At the r²SCAN level, CAS2 (space group P21) shows an energy separation ΔE to the next valence band of 0.00 eV.

According to r²SCAN, Fe2LaSi2 (space group I4/mmm) has an average spin moment per Fe atom including induced moments of 2.31 Bohr magnetons.

At the r²SCAN level, AsSn3Ta12 (space group Pmmm) shows a ħω_p of 3.10 eV, an rms electron group velocity at EF of 2.50 ×10⁵ m/s, a bulk resistivity × electron mean free path of 15.3 ×10⁻¹⁶ Ω m², a smallest principal plasma frequency of 2.98 eV, a Drude plasma energy (maximum over directions) of 3.20 eV and an electrical resistivity times electron mean free path (ρ·λ) for transport along the best axis of 14.6 ×10⁻¹⁶ Ω m².

At the r²SCAN level, Ir6SiZn5 (space group Immm) shows a real relative permittivity (n² − k²) at 633 nm of 1.8 and an ε2 at 633 nm of 11.

At the r2SCAN+U level, sarcopside-type nickel phosphate shows a B/G of 1.79, a longitudinal wave velocity of 6.72 km s⁻¹, a transverse sound velocity of 3.80 km s⁻¹, a vm of 4.23 km s⁻¹, a ΘD of 572 K and a lower limit of lattice thermal conductivity of 1.6 W/(m·K).

At the r²SCAN level, Ni2RhSr (space group R3m) shows an Im ε_inter at ħω = 0.5 eV of 44, an Im ε_inter at ħω = 0.75 eV of 30, an Im ε_inter at ħω = 1 eV of 31, an Im ε_inter at ħω = 1.25 eV of 33, an Im ε_inter at ħω = 1.5 eV of 24 and an Im ε_inter at ħω = 2 eV of 14.

According to r2SCAN+U, CuFeO8P2 (space group R3) has an average volume per atom of 12 Å³/atom.

At the r2SCAN shifted to the HSE06 gap level, SrCmAtO6 (space group P-31c) shows a static refractive index n(0) of 2.07, an ion-clamped dielectric constant of 4.28, an optical constant n at 589 nm of 2.35, a birefringence in the long-wavelength limit of 0.254, a birefringence Δn at 589 nm of 0.368 and a photon energy at which the direct absorption coefficient reaches 1 μm⁻¹ of 2.11 eV.